First-principles data

r2SCAN+rVV10 gives orthorhombic Ag3PS4(010) grown on monoclinic PbTi3O7(001) a W_sep of 0.66 J m⁻², a minimum interfacial distance of 2.38 Å and an interface dipole of -0.25 eV.

r2SCAN+rVV10 with HSE06 band edges gives a film of hexagonal YCuO2(11-22) on cubic BaZrO3(100) a valence band offset of YCuO2 with respect to BaZrO3 of 0.58 eV and a conduction band offset of YCuO2 with respect to BaZrO3 of -0.17 eV.

DFT-r2SCAN predicts that crystalline Cr on amorphous Al2O3 with 7 O/nm² between them (remark: a learned potential made the glass; this method failed its lab check) has a Φ_m,eff of 5.417 eV.

r2SCAN+rVV10 gives zircon-type ZrSiO4(110) grown on α-W(110) (remark: this method missed its lab check) a bulk static ε_zz of the film material (z along the film normal) of 12.5 and an optical permittivity ε_opt of the film material (bulk crystal, along the film normal) of 3.83.

r2SCAN with HSE06 band edges gives PtGe2 on β-Ga2O3(001) (remark: this method failed its lab check) an E_c − E_F at the interface of 1.12 eV and an E_F − E_v at the interface of 3.06 eV.

a dielectric-dependent hybrid with spin–orbit coupling gives the Sr0.5Pb0.5Sn0.5Ti0.5O3/KTaxSb1−xO3 (x = 0.5) interface on a (001) Sr0.5Pb0.5Sn0.5Ti0.5O3 substrate (remark: this method failed a lab check: barrier for electrons) a conduction band offset of KTa0.5Sb0.5O3 with respect to Sr0.5Pb0.5Sn0.5Ti0.5O3 of -0.045 eV.

r2SCAN+rVV10 predicts that cubic ZrC(100) grown on tetragonal Ba2PbO4(001) (remark: this method failed a lab check: work of separation) has a W_sep of 0.99 J m⁻².

r2SCAN+rVV10 with HSE06 band edges gives a film of rhombohedral RbLaS2(10-14) on cubic InP(110) a valence band offset of RbLaS2 with respect to InP of -1.14 eV and a conduction band offset of RbLaS2 with respect to InP of 0.90 eV.

r2SCAN+rVV10 with HSE06 band edges gives I41/amd TiO2(101) on R-3c Ba3W2O9(01-12) a valence band offset of TiO2 with respect to Ba3W2O9 of -0.21 eV and a conduction band offset of TiO2 with respect to Ba3W2O9 of -1.54 eV.

r2SCAN+rVV10 predicts that fcc Rh(100) grown on hexagonal SrAgP(10-10) (remark: this method failed a lab check: work of separation) has a W_sep of 2.73 J m⁻².

r2SCAN+rVV10 predicts that N-terminated Ta2N(0001) (ε-Fe2N type) covered by Ag(001) has a W_sep of 1.35 J m⁻², a W_ad (capped at 2γ_metal) of 1.35 J m⁻², a Young–Dupré contact angle of 87 degrees and a separation between the metal and substrate slabs of 1.95 Å.

HSE06 with spin–orbit coupling gives the ZnSe1−xTex (x = 0.1875)/ZnxCd1−xSe (x = 0.9375) interface on a (001) ZnSe substrate a conduction band offset of Zn0.9375Cd0.0625Se with respect to ZnSe0.8125Te0.1875 of -0.136 eV, a valence band offset of ZnSe0.8125Te0.1875 with respect to Zn0.9375Cd0.0625Se of 0.361 eV, a theoretical band gap E_g of ZnSe0.8125Te0.1875 of 2.005 eV and a theoretical band gap E_g of Zn0.9375Cd0.0625Se of 2.230 eV.